* Mg3NiF8 (P2/m), neutral fluorine vacancy (V_F) (site 3 of 4), periodic cell with 24 atoms: PBE total magnetic moment per cell 3 μB, highest spin magnetic moment among all atomic sites 1.380 μB
* HfSn3S8 (P1), neutral tin vacancy (V_Sn) (site 2 of 3), periodic cell with 24 atoms: r2SCAN+rVV10 total magnetic moment per cell 0.000 μB, highest spin magnetic moment among all atomic sites 0.000 μB
* willemite-II Si3N4, neutral nitrogen vacancy (V_N), periodic cell with 28 atoms: PBE+D3(BJ) total magnetic moment per cell 1 μB, highest spin magnetic moment among all atomic sites 0.206 μB
* NaSi2N3 (Cm), neutral sodium vacancy (V_Na), periodic cell with 36 atoms: r2SCAN (remark: doubtful) total magnetic moment per cell 0.481 μB, highest spin magnetic moment among all atomic sites 0.092 μB
* AlN, neutral nitrogen vacancy (V_N), periodic cell with 36 atoms: PBEsol total magnetic moment per cell 1 μB, highest spin magnetic moment among all atomic sites 0.024 μB
* CsY2CAs (P4mm), nitrogen on the carbon site (N_C), substituted fraction x = 1/6: vdW-DF-C09 (remark: doubtful) total magnetic moment per cell 0.002 μB, highest spin magnetic moment among all atomic sites 0.001 μB
* Mn2V2O7 (C2/m), neutral manganese vacancy (Vac_Mn), periodic cell with 33 atoms: PBEsol total magnetic moment per cell 23 μB, highest spin magnetic moment among all atomic sites 3.655 μB
* Cd2Zn3S4Se (R3m), neutral zinc vacancy (V_Zn) (next to 4 S), periodic cell with 40 atoms: r2SCAN+D4 (remark: doubtful: the moment doesn't fit the electron count, so bands are partly filled on this k-mesh) total magnetic moment per cell 1.653 μB, highest spin magnetic moment among all atomic sites 0.215 μB
* rokühnite (H4FeO2Cl2), nitrogen on the oxygen site (N_O), N doping level: 25%: MS2 total magnetic moment per cell 9 μB, highest spin magnetic moment among all atomic sites 3.864 μB
* ordered Ga0.5Al0.5As (Cm), neutral arsenic vacancy (V_As) (site 2 of 6), periodic cell with 36 atoms: PBEsol+D3(BJ) (remark: doubtful) total magnetic moment per cell 0.000 μB, highest spin magnetic moment among all atomic sites 0.000 μB
* Mo3TlTe3 (P63/m), neutral Te-on-Tl antisite, 28-atom cell: LAK (remark: doubtful: the moment doesn't fit the electron count, so bands are partly filled on this k-mesh) total magnetic moment per cell 2 μB, highest spin magnetic moment among all atomic sites 0.698 μB
* WMoO6 (P4cc), V substituting for W, 1 in 4: PBEsol (remark: doubtful) total magnetic moment per cell 0.099 μB, highest spin magnetic moment among all atomic sites 0.012 μB
* GaP, neutral phosphorus vacancy (V_P), periodic cell with 32 atoms: AM05 (remark: doubtful) total magnetic moment per cell 0.332 μB, highest spin magnetic moment among all atomic sites 0.026 μB
* MnSe (R-3m), Cl substituting for Se, 1 in 14: PBEsol (remark: doubtful) total magnetic moment per cell 0.000 μB, highest spin magnetic moment among all atomic sites 3.946 μB
* ScGeBiTe4 (R3m), titanium on the scandium site (Ti_Sc), substituted fraction x = 1/4: vdW-DF-cx total magnetic moment per cell 1 μB, highest spin magnetic moment among all atomic sites 0.947 μB
* Li2CdMn3O8 (R-3m), Pd substituting for Li, 1 in 4: LDA+U total magnetic moment per cell 19 μB, highest spin magnetic moment among all atomic sites 3.021 μB